Computed values

glassy silicon germanium tungsten titanium oxide (Si₀.₄Ge₀.₂₈W₀.₂₄Ti₀.₀₈O₂.₂₄) | r2SCAN+rVV10 (remark: a learned potential made the glass) | mean Born charge of Ge: 3.50 e | mean Born charge of O: -1.75 e | mean Born charge of Si: 3.50 e | mean Born charge of Ti: 4.15 e | mean Born charge of W: 4.87 e
glassy hafnium lanthanum oxide (Hf₀.₉₅La₀.₀₅O₁.₉₇₅) | r2SCAN+rVV10 (remark: a learned potential made the glass) | mean Born charge of Hf: 4.97 e | mean Born charge of La: 4.37 e | mean Born charge of O: -2.51 e